With r2SCAN+rVV10, we obtain for a neutral calcium vacancy defect in a sheet of Ca2PbBr6 (27-site supercell) an electron affinity of 6.64 eV.
Calculations on Tl4ZrTe4 (110) [C2/m] (slab thickness = 16.2 Å) with HSE06 yield an electron affinity of 3.50 eV.
Calculations on GaAl4P4As (010) [Cm] (slab thickness = 5.8 Å) with WC yield an electron affinity of 4.99 eV.
Calculations on aluminum orthoniobate (001) [P2/c] (slab thickness = 4.9 Å) with TASK yield an electron affinity of 3.29 eV.
With PBEsol, we obtain for a nanosheet of HfSn4SSe9 (remark: doubtful) an electron affinity of 5.56 eV.
Calculations on Cu2HgGeS3Te (010) [Cm] (slab thickness = 4.0 Å) with r2SCAN+SOC yield an electron affinity of 4.24 eV.
Calculations on Pb2Sn2SeTe3 (010) [C2/m] (slab thickness = 4.4 Å) with r2SCAN+rVV10 yield an electron affinity of 3.57 eV.
With PBEsol, we obtain for the (010) surface of SnZnO2 [Pm] (15.3 Å film) an electron affinity of 3.31 eV.
With HISS, we obtain for uranyl oxide (100) [P212121] (slab thickness = 7.8 Å) an electron affinity of 4.12 eV.
Calculations on Ba2PI (11-20) [R-3m] (slab thickness = 4.7 Å) with HSE12+SOC yield an electron affinity of 1.39 eV.
With r²SCAN, we obtain for HgGa4Sb4Te (11-20) [R3m] (slab thickness = 6.5 Å) an electron affinity of 4.51 eV.
With r²SCAN, we obtain for Cd2Zn3Se2Te3 (010) [Cm] (slab thickness = 6.4 Å) an electron affinity of 3.56 eV.
Calculations on a nanosheet of SnZnSeTe [P63mc] (2 monolayers) with r2SCAN+rVV10 (remark: doubtful) yield an electron affinity of 5.62 eV.
Calculations on Se substituting for Br (next to 2 Ca and 1 Mn) in a sheet of Ca2MnBr6 (1 in 18) with PBEsol (remark: doubtful) yield an electron affinity of 5.40 eV.
Calculations on a sheet of Ca2PbI6 [P-31m] (2 layers) with r2SCAN+D3(BJ) yield an electron affinity of 2.82 eV.
With PBEsol, we obtain for LaCoPoO6 (11-20) [P312] (slab thickness = 5.2 Å) an electron affinity of 5.49 eV.
With HSE06, we obtain for a neutral selenium vacancy defect (site 1 of 2) in a sheet of ReSeTe (36-site supercell) an electron affinity of 4.09 eV.
Calculations on K2CdGeO4 (100) [I-4] (slab thickness = 14.7 Å) with LDA yield an electron affinity of 3.88 eV.
Calculations on the (100) surface of Ga3Al2As5 [I-4m2] (6.0 Å film) with r²SCAN yield an electron affinity of 4.85 eV.
With N12-SX, we obtain for Mg3SSe2 (010) [Cc] (slab thickness = 6.2 Å) an electron affinity of 2.58 eV.
With rVV10, we obtain for a sheet of Sb6SSe3Te5 [Cm] (2 layers) (remark: doubtful) an electron affinity of 4.78 eV.
With vdW-DF3-opt2, we obtain for the (11-20) facet of lithium hexafluoroplumbate(IV) [P-31m] (slab thickness = 10.1 Å) an electron affinity of 7.44 eV.
With HSE06, we obtain for ScAgTe2 (11-20) [R3m] (slab thickness = 6.3 Å) an electron affinity of 4.01 eV.
With PBEsol, we obtain for ordered GeS0.5Te0.5 (110) [P21/m] (slab thickness = 6.6 Å) an electron affinity of 4.12 eV.